{"compound": "MnFe2Co", "space_group": "P-6m2", "method": "r2SCAN meta-GGA", "magnetic moment [μB per atom]": 2.8}
{"compound": "Ca2SbVO6", "space_group": "I4/m", "method": "DFT (PBEsol)", "magnetic moment [μB per atom]": 0.2}